r2SCAN+rVV10 predicts that NbN (100) surface, bare before adsorption, with 15.5 × 10¹⁴ H atoms/cm² adsorbed (0.78 nm² slab cell) (remark: a rebuilt layer, which a real surface needn't reach; from a provisional projection) has an average ICOHP of the intact N–Nb back bonds before surface modification (lifted surface N bonded to 3 added H) of -3.49 eV and an average ICOHP of the intact N–Nb back bonds after modification for a lifted surface N atom bonded to 3 added H of -2.97 eV.